Simulation summary

1. Pb₂KRbS₃ (space group Cm): r²SCAN+SOC (remark: doubtful: the cell and its end members may not have kept one structure) ΔH_mix relative to K₂Pb₂S₃ (C2/m) and Rb₂Pb₂S₃ (C2/m) -0.369 meV per atom